First-principles data

We ran vdW-DF on La2CuAg (R3m) and found that its volume per atom is 31 Å³/atom.